## molybdenum telluride (MoTe<sub>2</sub>), Nb<sub>Mo</sub> center in a sheet, 1 in 12
HSE06 results
theoretical energy separation between the highest filled and lowest empty states: 0.000 eV

## tetragonal Y-Zr-Zn compound YZr<sub>2</sub>Zn (P4mm, no. 99), (110) surface, 4.6 Å film
HSE06 results
theoretical band gap: 0.00 eV